DFT results

Cu2HgSnTe4 (#121) (+2.4% uniaxial strain along [001], other dimensions held) was studied in PET-OMat-S (machine-learned potential), where its elastic strain energy equals 2.999 meV per atom and its σ<sub>uniaxial</sub> (tensile > 0) equals 1.302 GPa.
Within HSE, In<sub>8</sub>N<sub>4</sub>P<sub>2</sub>SbAs (Cm) is found to have a near-Fermi-level density of states (DOS, window half-width ≈ 0.4 eV) of 0.092 states/eV per atom.
SnReS<sub>4</sub> (C2/m) was studied in rVV10, where its net magnetic moment μ equals 0.15 Bohr magnetons per atom.
Within r²SCAN, SbGa<sub>3</sub>P<sub>2</sub>As<sub>2</sub> (R3m) is found to have a V/N of 23.8 Å3/atom.
Within QSGW, ZnSc2SnO6 (R3) is found to have a calculated E<sub>g</sub> (direct) of 6.117 eV.
Zn<sub>3</sub>CdGa<sub>2</sub>N<sub>2</sub>O<sub>4</sub> (P1) was studied in r²SCAN, where its unit-cell edge length a equals 5.321 angstrom, its lattice parameter b equals 5.639 angstrom, its c equals 5.694 angstrom, its mass per unit volume equals 6.024 g/cc, its average nearest-neighbour interatomic distance equals 1.942 angstrom and its shortest N–X distance (X in the first shell) equals 1.880 angstrom.
Within DD-r2SCANH, C2N4O4S3 (C2/c) (-2% biaxial strain in the (001) plane) is found to have a calculated band gap of 3.95 eV.
TiRh (P4/mmm) (+3% shear strain between [100] and [001]) was studied in mBEEF, where its near-Fermi-level density of states (DOS, window half-width ≈ 0.2 eV) equals 1.073 states/eV per atom, its ⟨v<sub>F</sub>⟩ equals 3.736 10⁵ m/s, its elastic strain energy equals 1.871 meV per atom and its shear stress σ<sub>s</sub> equals 1.476 GPa.